{"compound": "Mg2GeSe4", "space_group": "Fd-3m", "method": "PBE0", "theoretical bandgap [eV]": 0.88, "lab value": "Mg2GeSe4 (orthorhombic, Pnma): band gap 2.02 eV (single crystal)"}
{"compound": "Co2WSi6", "space_group": "C222", "method": "vdW-DF2", "theoretical bandgap [eV]": 0.00}